DFT results

When NdTi5Sb in I4mm is calculated with r2SCAN meta-GGA, the ΔHf is -0.14 eV atom⁻¹.
When GaGe2Sb in R3m is calculated with r2SCAN meta-GGA, the magnetic moment per atom is 0.00 Bohr magnetons per atom.
When TlZr3F13 in P-3m1 is calculated with HSE06 hybrid DFT, the calculated bandgap energy is 5.97 eV.
We ran r2SCAN+rVV10 on Mn2VS3 in Pmmn and found that its theoretical density is 4.35 g/cm³, its ΔE vs. competing phases is 4 meV per atom and its atomisation energy per atom is 4.69 eV atom⁻¹.
When LaCe2YO6 in P3m1 is calculated with HSE06 hybrid DFT, the calculated minimum vertical gap between the valence and conduction bands is 2.87 eV and the calculated band gap including spin-orbit coupling is 2.79 eV.
We ran HSE06 hybrid DFT on Cd2Ru2O7 in Fd-3m and found that its V/N is 11.8 Å3/atom.
We ran r2SCAN meta-GGA on Sr2AlS3 in C2 and found that its theoretical density is 3.03 g/cm³, its ΔE vs. competing phases is 124 meV per atom and its atomisation energy per atom is 4.58 eV atom⁻¹.
We ran r2SCAN meta-GGA on La2PtO5 in C2/m and found that its V/N is 14.3 Å3/atom.
When LaPd6Si3 in Pnma is calculated with r2SCAN meta-GGA, the theoretical density is 8.72 g/cm³, the ΔE vs. competing phases is 34 meV per atom, the atomisation energy per atom is 5.03 eV atom⁻¹ and the total density of states (TDOS) at EF is 0.39 per eV per atom.
We ran derived from G₀W₀@HSE06 on Rb2Pt3TiI6Cl6 in P-1 (start: HSE06) and found that its Eg(G0W0) − Eg(HSE06) is 0.97 eV.
When TiV3Pd8 in Pmmm is calculated with r2SCAN meta-GGA, the V/N is 14.6 Å3/atom.
We ran r2SCAN+rVV10 on HgSe in P4_2/mnm and found that its theoretical density is 7.60 g/cm³, its ΔE vs. competing phases is 71 meV per atom, its atomisation energy per atom is 1.91 eV atom⁻¹ and its total density of states (TDOS) at EF is 0.01 per eV per atom. In experiments on HgSe (F-43m), the cohesive energy is 344 kJ/mol (heats of formation). In experiments on HgSe (tiemannite, F-43m), the density is 8.266 g/cm³.
When BiCuO3 in Fd-3m is calculated with r2SCAN+U, the magnetic moment per atom is 0.00 Bohr magnetons per atom.
When Y3Rh2Sb3 in R-3m is calculated with r2SCAN meta-GGA, the V/N is 23.8 Å3/atom.
We ran r2SCAN+rVV10 on IrWO5 in Pmmm (remark: the magnetic order is undecided) and found that its largest local moment is 0.13 μ_B, its magnetic polarization J is 0.04 T, its absolute spin polarisation at the Fermi level is 5 % and its energy gain of the FM state over the most stable alternative spin configuration is -3 meV per magnetic atom.
We ran r2SCAN meta-GGA on the (10-11) surface of ScTiMn4 in R3m and found that its surface energy is 2.04 J/m2.
We ran HSE06 hybrid DFT on pyrite-type PtP2 in Pa-3 and found that its calculated minimum vertical gap between the valence and conduction bands is 2.15 eV and its calculated band gap including spin-orbit coupling is 1.73 eV.
When Tl2Sb2S in R-3m is calculated with r2SCAN+rVV10, the theoretical density is 7.43 g/cm³, the ΔE vs. competing phases is 25 meV per atom, the atomisation energy per atom is 2.90 eV atom⁻¹ and the total density of states (TDOS) at EF is 0.11 per eV per atom.
We ran r2SCAN+rVV10 on CdZnSn2Sb4 in P3m1 and found that its magnetic moment per atom is 0.00 Bohr magnetons per atom.
We ran r2SCAN meta-GGA on In2HfO5 in Cmcm and found that its calculated bandgap energy is 3.08 eV.
When Co3Si5 in C2/m (u: 8.4, double counting: fixed, bands: r2scan, kelvin: 600) is calculated with r2SCAN+DMFT at 600 K with U = 8.4 eV and a fixed double counting, the magnetic-ion character at the poorer band edge in DMFT, set to 0 if gapless or if a wide band determines the gap is 0.00 %.
We ran r2SCAN+rVV10 on AgNiPS4 in C2 and found that its ΔHf is -0.29 eV atom⁻¹.
When Mn4Ni2As in P4/mmm is calculated with r2SCAN meta-GGA, the incompressibility is 90 GPa.
When Pa2CrSi2 in C2/m is calculated with r2SCAN meta-GGA, the calculated bandgap energy is 0.00 eV.